Calculated properties

Formula  Symmetry  System  Method  Remark  Enthalpy of formation [eV/atom]
W<sub>2</sub>NbGe<sub>2</sub>Si<sub>4</sub>  I4mm  -  SCAN+rVV10  doubtful: it includes the strain energy of another functional's geometry  -0.26
In<sub>4</sub>ZnCa  Cmcm  -  MACE-MPA-0 (machine-learned potential)  -  -0.20
Ag<sub>3</sub>Mg<sub>4</sub>Ge  R-3m  -  LDA  doubtful: it includes the strain energy of another functional's geometry  -0.24
Rh<sub>2</sub>Ru  I4/mmm  -  r2SCAN  -  0.00
PdPt<sub>2</sub>Se<sub>6</sub>  P-31m  two-dimensional crystal, 1 layer  PET-OMAD-S (machine-learned potential)  doubtful: it includes the strain energy of another functional's geometry  -0.32
AlBaP<sub>2</sub>O<sub>8</sub>  P-3m1  -  r2SCAN+D4  -  -2.78
Al<sub>3</sub>CuNi<sub>2</sub>  P4/mmm  -  HSE06  doubtful: it includes the strain energy of another functional's geometry  -0.58
Al<sub>2</sub>InScCu<sub>4</sub>S<sub>4</sub>Se<sub>4</sub>  C2  -  HSE06  -  -0.91
PdRuSc<sub>2</sub>  P4/mmm  -  rev-vdW-DF2  doubtful: it includes the strain energy of another functional's geometry  -0.82
Zn<sub>2</sub>MgTe<sub>3</sub>  C222<sub>1</sub>  -  HSE06  -  -0.75
MgZrPd2  P4/mmm  -  PET-OMAD-S (machine-learned potential)  -  -0.69
AlV<sub>2</sub>N  P6<sub>3</sub>/mmc  -  r2SCAN+D3(BJ)  -  -0.91